Calculated properties

Q: What does rev-vdW-DF2 give for CH3CHNHCH3* → CH3CNHCH3* + H* on Ru(10-15)?
A: The transition-state C–H bond length for the bond being broken is 1.57 angstrom, the absolute value of the transition-state imaginary frequency, frozen slab is 826 1/cm, the Q_ads^TS (Bader, net) is -0.09 e and the E_ZPE(TS) − E_ZPE(IS) is -0.16 eV.

Task: estimate the rev-vdW-DF2 result for the Langmuir–Hinshelwood step cyclo[C(CH2CH3)(O)CHCHCHCH](a) + O(a) → cyclo[C(CH2CH3)(O)CHCCHCH](a) + OH(a) over Rh(211).
Answer: transition-state C–H bond length for the bond being broken 1.42 angstrom, dTS(H-O), forming bond 1.20 angstrom, absolute value of the transition-state imaginary frequency, frozen slab 1332 1/cm, Q_ads^TS (Bader, net) -1.24 e and E_ZPE(TS) − E_ZPE(IS) -0.16 eV

Q: What does rev-vdW-DF2 give for *CH3NC(CH3)NC + *O → *CH2NC(CH3)NC + *OH on Ir(111)?
A: The transition-state C–H bond length for the bond being broken is 1.33 angstrom, the dTS(H-O), forming bond is 1.39 angstrom, the absolute value of the transition-state imaginary frequency, frozen slab is 1331 1/cm, the Q_ads^TS (Bader, net) is -1.07 e and the E_ZPE(TS) − E_ZPE(IS) is -0.16 eV.

Q: What does rev-vdW-DF2 give for HN(CH3)2* → CH3NHCH2* + H* on Co(0001)?
A: The transition-state C–H bond length for the bond being broken is 1.52 angstrom, the absolute value of the transition-state imaginary frequency, frozen slab is 983 1/cm, the Q_ads^TS (Bader, net) is -0.13 e and the E_ZPE(TS) − E_ZPE(IS) is -0.17 eV.